First-principles data

compound, space group, method, computed maximum gap around the Fermi energy [eV], computed gap between the highest occupied and lowest unoccupied levels [eV]
Ga4Al4NP7, #1, DFT-HSE06, 1.038, 1.038